With DFT-r2SCAN, we obtain for IrGe4 in Ccce a L* of 77, an a* (CIELAB colour) of 1, a b* value of 0.00 and a chroma C* of 1. Calculations on BaSr3Mg8 in R3m with DFT-r2SCAN yield a L* of 88, an a* (CIELAB colour) of 0.00, a b* value of 19 and a chroma C* of 19. Calculations on Mg8InGa2 in C2/m with DFT-r2SCAN yield a L* of 91, an a* (CIELAB colour) of -1, a b* value of -2 and a chroma C* of 2. With DFT-r2SCAN, we obtain for Pd4Te in Fdd2 a L* of 80, an a* (CIELAB colour) of -2, a b* value of 6 and a chroma C* of 6. With DFT-r2SCAN, we obtain for Ca5LaTl6 in Cmmm a L* of 81, an a* (CIELAB colour) of 4, a b* value of 1 and a chroma C* of 4. Calculations on SmNiSi3 in Cmmm with DFT-r2SCAN yield a L* of 77, an a* (CIELAB colour) of 0.00, a b* value of 1 and a chroma C* of 1. Calculations on MnNiAl2 in P4/mmm with DFT-r2SCAN yield a L* of 72, an a* (CIELAB colour) of 2, a b* value of -1 and a chroma C* of 2. With DFT-r2SCAN, we obtain for La3Pd2Al4 in C2/m a L* of 80, an a* (CIELAB colour) of 1, a b* value of 1 and a chroma C* of 1. Calculations on YTaRu2 in Fm-3m with DFT-r2SCAN yield a L* of 76, an a* (CIELAB colour) of 3, a b* value of -1 and a chroma C* of 3. With DFT-r2SCAN, we obtain for Sr4Pt2Cu in R-3m a L* of 74, an a* (CIELAB colour) of -4, a b* value of 2 and a chroma C* of 5. With DFT-r2SCAN, we obtain for Sr3Pd3Ga8 in Immm a L* of 81, an a* (CIELAB colour) of -1, a b* value of 2 and a chroma C* of 2. Calculations on La3Rh4In7 in C2/m with DFT-r2SCAN yield a L* of 80, an a* (CIELAB colour) of 0.00, a b* value of 6 and a chroma C* of 6. With DFT-r2SCAN, we obtain for AuSbSe in Pm a L* of 82, an a* (CIELAB colour) of 1, a b* value of 1 and a chroma C* of 2. Calculations on CaCu2In9 in I4_1/amd with DFT-r2SCAN yield a L* of 92, an a* (CIELAB colour) of 0.00, a b* value of 0.00 and a chroma C* of 0.00. Calculations on IrPt3Sn4 in P2/m with DFT-r2SCAN yield a L* of 78, an a* (CIELAB colour) of 2, a b* value of 2 and a chroma C* of 3. With r2SCAN+rVV10, we obtain for PdTi2Se6 in C2/m a L* of 67, an a* (CIELAB colour) of 0.00, a b* value of -2 and a chroma C* of 2.